formula, system, method, remark, result
2H-tungsten(IV) selenide, Ag interstitial (Ag(i)), r²SCAN+rVV10, the spin is unsure; a lower state may be missing, "unpaired electrons (charge +1) 0.0; unpaired electrons (charge 0) 1; local moment on the Ag atom (charge 0, in its PAW sphere) 0.08 μB"
diamond (carbon), Cu at a substitutional site (Cu(C)), r²SCAN, the spin is unsure, "unpaired electrons (charge +2) 1; unpaired electrons (charge 0) 3; unpaired electrons (charge -1) 2; unpaired electrons (charge -2) 1; local moment on the Cu atom (charge +2, in its PAW sphere) 0.24 μB; local moment on the Cu atom (charge 0, in its PAW sphere) 0.82 μB"